crystal, system, theory, remark, shortest Zn-O bond distance [angstrom], longest Zn–O bond [angstrom], Zn(surface)-F(adsorbate) bond distance [angstrom]
amorphous InGaZnO4 with 6.9 OH per nm², "surface Zn atom (bonded to 4 O, and to F of the adsorbate; 1.3 Å below the adsorbate-free surface's top heavy atom) beside reacted F2 (split into F (on Ga and Zn) and F (on Ga)), coverage 0.86 per nm²", r²SCAN+rVV10, "one small patch, and a learned potential made the glass; the surface is metastable, as it has a lower form; other products may be lower", 1.95, 2.10, 2.09